Simulation summary

According to HSE06, a cadmium-for-arsenic substitution (Cd_As) in arsenic selenide [C2/m] (at the 4i position with 6 Se nearest neighbours at 2.68 Å on average) (remark: a further charge may be stable; this method missed its lab check) has a max. stable charge state q of 0.00 e and a lower end of the stable charge-state range of -1 e.
According to r2SCAN on r2SCAN+rVV10 geometries, a C atom (bonded to 3 H and N; one of 2 alike) of intact adsorbed SiH3(NMe2) on amorphous HfO2 with 6.7 OH per nm² (coverage 0.84 per nm²) (remark: one small patch, and a learned potential made the glass) has a ground-state Bader charge of C of 0.35 e, a final-state partial charge on C from Bader analysis, including the charge of the core hole of -0.78 e, a Bader electron gain ΔN of the adsorbate in response to core ionization (overestimates the transferred charge) of 0.12 and a spread of the C 1s initial-state shifts across like atoms (highest minus lowest) of 0.13 eV.
According to RPBE//rev-vdW-DF2, SiCl2CH3/NiSi(010) (Ni/Si-terminated, axis convention b < a < c) (remark: the same calculation in rev-vdW-DF2 missed its lab check) has a reaction energy of formation from gaseous CH4, SiH4, HCl and H2 of -1.37 eV.
At the CCSD(T)//ωB97X-D3(BJ) level, the gas-phase dissociative electron attachment e⁻ + c-C4H3F5 → C4H2F5⁻ (SMILES FC1[CH]C(F)(F)C1(F)F) + H (parent molecule: 1,1,2,2,3-pentafluorocyclobutane) (remark: not checked against measurements) shows a thermochemical threshold Eth(0 K) of 1.75 eV.